Computed values

1. ordered Hf$_{0.5}$Zr$_{0.5}$O$_2$ in P$\bar{1}$, triclinic, Bi substituting for Zr, atomically ordered alloy, each species in equilibrium with its pure elemental phase: r²SCAN with HSE06 band edges (remark: not checked against measurements) formation energy with Fermi level in mid gap 8.28 eV, most stable charge with Fermi level in mid gap -1 e
2. GaAs, Cu interstitial, chemical potentials referenced to the elemental phases: HSE06 hybrid DFT (remark: a lower state may be missing; not checked against measurements) formation energy with Fermi level in mid gap 1.46 eV, most stable charge with Fermi level in mid gap 1 e, formation energy with Fermi level at valence band top (charge +1) 0.78 eV
3. bixbyite In2O3 in Ia-3, Br on O's site, with the pure elements as reservoirs: r²SCAN with HSE06 band edges (remark: not converged with the cell's size; not checked against measurements) formation energy with Fermi level in mid gap 2.90 eV, most stable charge with Fermi level in mid gap 1 e
4. tetragonal perovskite TiBaO$_3$, Si substituting for Ti, chemical potentials referenced to the elemental phases: r²SCAN with HSE06 band edges (remark: the perfect host is probably unstable at 0 K; not checked against measurements) formation energy with Fermi level in mid gap 2.45 eV, most stable charge with Fermi level in mid gap 0.00 e
5. InSb, Al substituting for In, chemical potentials referenced to the elemental phases: HSE06 hybrid DFT (remark: an unsure finite-size correction; not checked against measurements) formation energy with Fermi level in mid gap -0.10 eV, most stable charge with Fermi level in mid gap 0.00 e, formation energy with Fermi level at valence band top (charge 0) -0.10 eV
6. rutile MgF$_2$, In substituting for Mg, chemical potentials referenced to the elemental phases: HSE06 hybrid DFT (remark: not checked against measurements) formation energy with Fermi level in mid gap 4.11 eV, most stable charge with Fermi level in mid gap 1 e, formation energy with Fermi level at valence band top (charge +1) -0.62 eV, formation energy with Fermi level at valence band top (charge 0) 6.18 eV, formation energy with Fermi level at valence band top (charge -1) 13.17 eV
7. tetragonal ZrO$_2$, Bi substituting for Zr, chemical potentials referenced to the elemental phases: HSE06 hybrid DFT (remark: a hybrid suits this metal reservoir poorly; not checked against measurements) formation energy with Fermi level in mid gap 8.10 eV, most stable charge with Fermi level in mid gap -1 e, formation energy with Fermi level at valence band top (charge +1) 6.60 eV, formation energy with Fermi level at valence band top (charge -1) 10.97 eV
8. GaInZnO$_4$ in R3m, rhombohedral, W substituting for In, chemical potentials referenced to the elemental phases: HSE06 hybrid DFT (remark: a hybrid suits this metal reservoir poorly; not checked against measurements) formation energy with Fermi level in mid gap -2.01 eV, most stable charge with Fermi level in mid gap 3 e, formation energy with Fermi level at valence band top (charge +3) -6.57 eV, formation energy with Fermi level at valence band top (charge +2) -4.66 eV, formation energy with Fermi level at valence band top (charge +1) -1.99 eV